## CuAu-I ordered In0.5Ga0.5As, gallium-on-arsenic antisite, an ordered alloy, in its lowest form at each charge
DD-r2SCAN results
remark: not checked against measurements
charge-state -1 relaxation volume, Fermi level pinned to the valence band edge: 3.2 Å3
defect relaxation volume in charge state -1 at E_F = E_CBM: -12.8 Å3
∂E^f/∂ε_biax, (001) plane, tensile ε > 0, q = -1, E_F = VBM: 61 meV/%
formation energy change per unit tensile strain under uniaxial stress along [100] (tetragonal axes), lowest value over orientations, q = -1, E_F at the valence band maximum: -7 meV/%
upper limit over orientations of the formation energy vs. tensile strain slope, [100] uniaxial stress in the tetragonal setting, charge -1, Fermi energy at the valence band edge: 67 meV/%